Simulation summary

Within GFN1-xTB (tight binding), a Zr-for-Ti substitution (site 2 of 2) in Ni1 S6 Ti3 in P-31c (1 out of 12) is found to have a near-Fermi-level density of states (DOS, window half-width ≈ 0.4 eV) of 1.942 states/eV per atom.
Within hybrid DFT (HSE06), Hf6 Mn1 Zr2 in P-62m is found to have a near-Fermi-level density of states (DOS, window half-width ≈ 0.4 eV) of 0.890 states/eV per atom.
Within DFT (PBEsol), Ti substituting for Y in YPtPdIn in P63mc (1 in 8) is found to have a near-Fermi-level density of states (DOS, window half-width ≈ 0.4 eV) of 0.563 states/eV per atom.
Within r²SCAN+rVV10, Fe13Ga3 in Amm2 is found to have a near-Fermi-level density of states (DOS, window half-width ≈ 0.4 eV) of 0.513 states/eV per atom, a spin polarisation in the vicinity of the Fermi level of -37.61 % and a largest local spin magnetic moment μ_spin of 2.797 Bohr magnetons.
C3 Mo1 N1 Ti3 in Cm was studied in DFT (r2SCAN), where its near-Fermi-level density of states (DOS, window half-width ≈ 0.4 eV) equals 0.348 states/eV per atom.
Within hybrid DFT (HSE06), a C-for-O substitution in pyrite-type RuO2 (1 out of 16) (remark: doubtful: the cell isn't fully relaxed) is found to have a near-Fermi-level density of states (DOS, window half-width ≈ 0.4 eV) of 0.288 states/eV per atom.
Within HISS, a neutral vacant Ti site (site 1 of 3) in O12 Ta1 Ti5 in C2/m (periodic cell with 36 atoms) (remark: doubtful: the run may have ended in a false, metastable or unconverged electronic or spin state) is found to have a near-Fermi-level density of states (DOS, window half-width ≈ 0.4 eV) of 0.262 states/eV per atom.
A neutral Ti-on-In antisite in In1 Ti3 in Pm-3n (periodic cell with 32 atoms) was studied in hybrid DFT (HSE06), where its near-Fermi-level density of states (DOS, window half-width ≈ 0.4 eV) equals 0.851 states/eV per atom.
A neutral vacant Ba site in Ba2 Ir1 O6 in Fm-3m (periodic cell with 72 atoms) was studied in BEEF-vdW, where its near-Fermi-level density of states (DOS, window half-width ≈ 0.4 eV) equals 0.597 states/eV per atom.
As substituting for Al in Pt3Al in P4/mbm (1 in 8) was studied in DFT (r2SCAN), where its near-Fermi-level density of states (DOS, window half-width ≈ 0.4 eV) equals 0.482 states/eV per atom.
Heusler MgPd2Sb was studied in hybrid DFT (HSE06), where its near-Fermi-level density of states (DOS, window half-width ≈ 0.4 eV) equals 0.254 states/eV per atom.
Within DFT (r2SCAN), Al8 B18 Zr1 in C2/m (dopants on nearby sites) is found to have a near-Fermi-level density of states (DOS, window half-width ≈ 0.4 eV) of 0.127 states/eV per atom and an E(pair) − E(isolated defects) of -0.217 eV.
Se substituting for S (site 2 of 3) in HfSnS3Te in P3m1 (1 in 12) was studied in r²SCAN+D3(BJ)+SOC (remark: doubtful), where its near-Fermi-level density of states (DOS, window half-width ≈ 0.4 eV) equals 0.230 states/eV per atom.
Within GFN1-xTB (tight binding), a Bi-for-Nb substitution (site 2 of 2) in Nb1 Se2 in P6_3/mmc (1 out of 12) (remark: doubtful: it relaxed to a cell whose proportions differ from the given one's by over 8%) is found to have a near-Fermi-level density of states (DOS, window half-width ≈ 0.4 eV) of 1.040 states/eV per atom.
A Sb-for-P substitution (4-fold site) in Ba1 Mn4 P4 Y1 in P4/mmm (1 out of 16) was studied in hybrid DFT (HSE06), where its near-Fermi-level density of states (DOS, window half-width ≈ 0.4 eV) equals 0.368 states/eV per atom, its spin polarisation in the vicinity of the Fermi level equals -21.78 %, its total spin moment m_s of the cell equals 58.05 Bohr magnetons and its largest local spin magnetic moment μ_spin equals 3.583 Bohr magnetons.
Al8 Cu3 Ru1 in Pm-3m was studied in HSEsol, where its near-Fermi-level density of states (DOS, window half-width ≈ 0.4 eV) equals 0.347 states/eV per atom.